Within hybrid DFT (HSE06), MnFe2Si3 (No. 65) (lattice fixed to that of MnFe2Ge3) (remark: doubtful) is found to have a Voigt–Reuss–Hill shear modulus of 55.65 GPa, a Hill-averaged Young's modulus of 125.7 GPa, a VRH Poisson's ratio of 0.130, a polycrystalline longitudinal elastic wave velocity vl of 5.525 km s⁻¹, a S-wave velocity of the polycrystalline material of 3.604 km s⁻¹ and a Debye temperature from elastic wave velocities of 464.8 K.
Cs2AgCl (No. 63) was studied in DFT (r2SCAN), where its Voigt–Reuss–Hill shear modulus equals 5.21 GPa, its Hill-averaged Young's modulus equals 13.43 GPa, its VRH Poisson's ratio equals 0.289, its polycrystalline longitudinal elastic wave velocity vl equals 2.148 km s⁻¹, its S-wave velocity of the polycrystalline material equals 1.170 km s⁻¹ and its Debye temperature from elastic wave velocities equals 109.5 K.
Ti5Si (No. 65) was studied in hybrid DFT (HSE06), where its Voigt–Reuss–Hill shear modulus equals 78.89 GPa, its Hill-averaged Young's modulus equals 198.4 GPa, its VRH Poisson's ratio equals 0.257, its polycrystalline longitudinal elastic wave velocity vl equals 7.238 km s⁻¹, its S-wave velocity of the polycrystalline material equals 4.137 km s⁻¹ and its Debye temperature from elastic wave velocities equals 542.5 K.
Co2Au5Si (Pbam) was studied in PET-OMat-S (machine-learned potential), where its Voigt–Reuss–Hill shear modulus equals 30.51 GPa, its Hill-averaged Young's modulus equals 84.98 GPa, its VRH Poisson's ratio equals 0.393, its polycrystalline longitudinal elastic wave velocity vl equals 3.442 km s⁻¹, its S-wave velocity of the polycrystalline material equals 1.448 km s⁻¹ and its Debye temperature from elastic wave velocities equals 192.9 K.